the gas-phase dissociative electron attachment e⁻ + CoCp(C2H4) → Co(C2H4)⁻ + Cp was studied in B2GP-PLYP-D3(BJ)//ωB97X-D3(BJ) (remark: not checked against measurements; spin-contaminated; a ground state's spin is unsure), where its thermochemical threshold energy at 0 K equals 3.78 eV. the gas-phase dissociative ionization e⁻ + Rh(NH2)2 → Rh(NH2)⁺ + NH2 + 2 e⁻ was studied in PBE0-D3(BJ)//ωB97X-D3(BJ) (remark: not checked against measurements), where its thermochemical threshold energy at 0 K equals 10.24 eV. the gas-phase dissociative ionization e⁻ + MgCl(SMe) → MgCl + SMe⁺ + 2 e⁻ was studied in r2SCAN-D4//ωB97X-D3(BJ) (remark: not checked against measurements), where its thermochemical threshold energy at 0 K equals 12.09 eV. the gas-phase dissociative electron attachment e⁻ + Ni(MeCp) → Ni + MeCp⁻ was studied in r2SCAN-D4//ωB97X-D3(BJ) (remark: not checked against measurements; an electronic state is unsure), where its thermochemical threshold energy at 0 K equals 1.12 eV. Within CCSD(T)//ωB97X-D3(BJ), the gas-phase dissociative ionization e⁻ + SeCl(NH2) → SeCl + NH2⁺ + 2 e⁻ (remark: not checked against measurements) is found to have a thermochemical threshold energy at 0 K of 13.72 eV. the gas-phase dissociative ionization e⁻ + Nb(OMe)3 → Nb(OMe)2⁺ + OCH3 + 2 e⁻ was studied in PBE0-D3(BJ)//ωB97X-D3(BJ) (remark: not checked against measurements), where its thermochemical threshold energy at 0 K equals 10.52 eV. Within B2GP-PLYP-D3(BJ)//ωB97X-D3(BJ), the gas-phase dissociative electron attachment e⁻ + Zn(CH2SiMe3)Cl → Zn(CH2SiMe3)⁻ + Cl (remark: not checked against measurements) is found to have a thermochemical threshold energy at 0 K of 3.56 eV. the process e⁻ + C<sub>6</sub>F<sub>12</sub>O → CF<sub>3</sub>CFC(O)CF<sub>2</sub>CF<sub>3</sub> + CF<sub>3</sub>⁻ (dissociative attachment, gas phase) (parent molecule: perfluoro(2-methyl-3-pentanone)) was studied in PBE0-D3(BJ)//ωB97X-D3(BJ) (remark: not checked against measurements), where its thermochemical threshold energy at 0 K equals 1.56 eV. Within ωB97M-V//ωB97X-D3(BJ), electron-attachment-induced dissociation of gaseous BH<sub>3</sub>(AsH<sub>3</sub>) into H and isomerized BH<sub>2</sub>(AsH<sub>3</sub>)⁻ (remark: not checked against measurements) is found to have a thermochemical threshold energy at 0 K of 0.54 eV. the gas-phase dissociative ionization e⁻ + ZnMe(dmae) → ZnMe + dmae⁺ (rearranged) + 2 e⁻ (dmae: 2-dimethylaminoethoxo) was studied in ωB97M-V//ωB97X-D3(BJ) (remark: not checked against measurements), where its thermochemical threshold energy at 0 K equals 9.04 eV. electron-impact ion-pair formation from gas-phase WH<sub>2</sub>Cl<sub>3</sub> giving WHCl<sub>3</sub>⁺ and H⁻ was studied in PBE0-D3(BJ)//ωB97X-D3(BJ) (remark: not checked against measurements; a structure keeps a stray imaginary mode), where its thermochemical threshold energy at 0 K equals 9.76 eV. Within PBE0-D3(BJ)//ωB97X-D3(BJ), the SnBr + I⁻ channel of DEA to gaseous SnBrI (remark: not checked against measurements) is found to have a thermochemical threshold energy at 0 K of -0.24 eV. Within ωB97M-V//ωB97X-D3(BJ), the gas-phase dissociative electron attachment e⁻ + Pt(acac)2 → Pt(acac) + acac⁻ (acac: acetylacetonato) (remark: not checked against measurements) is found to have a thermochemical threshold energy at 0 K of 2.03 eV. Within CCSD(T)//ωB97X-D3(BJ), the gas-phase dissociative electron attachment e⁻ + C2HF3 → CF2=CH⁻ + F (parent molecule: trifluoroethylene) (remark: not checked against measurements) is found to have a thermochemical threshold energy at 0 K of 3.18 eV. dissociative ionization of gaseous Mo(CO)5(PF3) to Mo(CO)4(PF3)⁺ + CO + 2e⁻ by electron impact was studied in ωB97M-V//ωB97X-D3(BJ) (remark: not checked against measurements; far from the other functionals), where its thermochemical threshold energy at 0 K equals 9.56 eV. the gas-phase dissociative electron attachment e⁻ + Zr(MeCp)2 → Zr(MeCp) + MeCp⁻ was studied in ωB97M-V//ωB97X-D3(BJ) (remark: not checked against measurements; a ground state's spin is unsure), where its thermochemical threshold energy at 0 K equals 3.28 eV. the gas-phase dissociative ionization e⁻ + SiCl(NMe2)2 → SiCl(NMe2) + NMe2⁺ + 2 e⁻ was studied in ωB97M-V//ωB97X-D3(BJ) (remark: not checked against measurements; a ground state's spin is unsure; the ion is taken intact, though it has a lower isomer), where its thermochemical threshold energy at 0 K equals 10.61 eV. the gas-phase ion-pair formation e⁻ + SnHMe → SnMe⁺ + H⁻ + e⁻ was studied in PBE0-D3(BJ)//ωB97X-D3(BJ) (remark: not checked against measurements), where its thermochemical threshold energy at 0 K equals 8.69 eV. the gas-phase dissociative ionization e⁻ + SiCl2(NMe2)2 → SiCl2(NMe2)⁺ + NMe2 + 2 e⁻ was studied in r2SCAN-D4//ωB97X-D3(BJ) (remark: not checked against measurements), where its thermochemical threshold energy at 0 K equals 10.54 eV. Within B2GP-PLYP-D3(BJ)//ωB97X-D3(BJ), the gas-phase dissociative ionization e⁻ + Zr(NH2)3 → Zr(NH2)2 + NH2⁺ + 2 e⁻ (remark: not checked against measurements; a ground state's spin is unsure) is found to have a thermochemical threshold energy at 0 K of 15.64 eV. Within PBE0-D3(BJ)//ωB97X-D3(BJ), the gas-phase electron-impact dissociative ionization e + AsOCl → AsO⁺ + Cl + 2e (remark: not checked against measurements) is found to have a thermochemical threshold energy at 0 K of 11.97 eV. the gas-phase dissociative ionization e⁻ + dmap → CH2NMe2⁺ + MeCHO + 2 e⁻ (parent molecule: 1-dimethylamino-2-propoxyl radical) was studied in ωB97M-V//ωB97X-D3(BJ) (remark: not checked against measurements), where its thermochemical threshold energy at 0 K equals 5.48 eV. the process e⁻ + Al(SiH<sub>3</sub>)Cl → AlCl + SiH<sub>3</sub>⁻ (dissociative attachment, gas phase) was studied in B2GP-PLYP-D3(BJ)//ωB97X-D3(BJ) (remark: not checked against measurements), where its thermochemical threshold energy at 0 K equals -0.21 eV. the dissociative attachment of a free electron to CClBr (gas phase, products CBr⁻ and Cl) was studied in ωB97M-V//ωB97X-D3(BJ) (remark: not checked against measurements), where its thermochemical threshold energy at 0 K equals 1.97 eV.